Calculated properties

pristine p(2×2)-reconstructed Ge(100) with buckled dimers, surface Ge atom (bonded to 3 Ge, and to N of the adsorbate; 0.7 Å below the adsorbate-free surface's top heavy atom; one of 2 alike) beside the adsorbed product of the step N2H4 → NHNH2* + H* (N2H4 dissociates at a bond to H), θ = 0.78 nm⁻² by r2SCAN on r2SCAN+rVV10 geometries (remark: the product may have lower forms) → Q_Bader of Ge (ground state) 0.44 e, final-state Bader charge of Ge, including the core-hole charge 0.20 e, range (max − min) of Ge 3d5/2 shifts over like atoms in the initial-state approximation 0.09 eV